Calculated properties

Q: What does r2SCAN+rVV10 give for Zr3N3SF (space group R-3m)?
A: The mass density is 5.47 g/cm^3, the E_hull (compound itself excluded from the hull) is 51 meV/atom and the cohesive energy is 6.84 eV per atom.

Q: What does PBE give for Pb2SbF7 (space group C2/c)?
A: The mass density is 6.14 g/cm^3, the E_hull (compound itself excluded from the hull) is 4 meV/atom and the cohesive energy is 4.02 eV per atom.

Q: What does r²SCAN give for the potassium indium chromium oxide KInCr2O8 (space group No. 148)?
A: The mass density is 3.73 g/cm^3, the E_hull (compound itself excluded from the hull) is -43 meV/atom and the cohesive energy is 4.67 eV per atom.

Measurements on SnSe (orthorhombic, Pnma) find a density of 6.179 g/cm³ (300 K).
Q: What does optB86b-vdW give for rock-salt tin monoselenide?
A: The mass density is 6.04 g/cm^3, the E_hull (compound itself excluded from the hull) is -86 meV/atom and the Fermi-level density of states is 0.02 per eV per atom.

In experiments on Re2P (Pnma), the density is 16.4 g/cm³ (X-ray).
Q: What does r²SCAN give for the rhenium phosphide Re2P (space group No. 62)?
A: The mass density is 16.37 g/cm^3, the E_hull (compound itself excluded from the hull) is -54 meV/atom, the cohesive energy is 6.46 eV per atom and the Fermi-level density of states is 0.42 per eV per atom.

Q: What does r²SCAN give for the lithium beryllium zinc germanide Li4BeZnGe2 (space group No. 187)?
A: The mass density is 3.36 g/cm^3, the E_hull (compound itself excluded from the hull) is 17 meV/atom, the cohesive energy is 2.74 eV per atom and the Fermi-level density of states is 0.06 per eV per atom.

Q: What does r2SCAN+U give for the bismuth nickel oxide Bi2Ni6O11 (space group No. 2)?
A: The mass density is 7.13 g/cm^3.

Task: estimate the r2SCAN+U result for Na2Ac2V3O10 (space group I4mm).
Answer: mass density 6.48 g/cm^3, E_hull (compound itself excluded from the hull) 67 meV/atom and Fermi-level density of states 0.13 per eV per atom

Q: What does r2SCAN+U give for the rubidium cobalt fluoride RbCoF4 (space group No. 39)?
A: The mass density is 3.95 g/cm^3.

Q: What does r2SCAN+rVV10 give for the cesium copper zirconium telluride CsCuZrTe3 (space group No. 11)?
A: The mass density is 5.60 g/cm^3, the E_hull (compound itself excluded from the hull) is 10 meV/atom and the cohesive energy is 4.04 eV per atom.

Q: What does r²SCAN give for the uranium cobalt boride UCoB2 (space group No. 62)?
A: The mass density is 11.79 g/cm^3, the E_hull (compound itself excluded from the hull) is 158 meV/atom, the cohesive energy is 5.96 eV per atom and the Fermi-level density of states is 0.80 per eV per atom.

Q: What does r2SCAN+rVV10 give for the calcium beryllium molybdenum nitride Ca2BeMoN4 (space group No. 82)?
A: The mass density is 3.91 g/cm^3 and the cohesive energy is 5.25 eV per atom.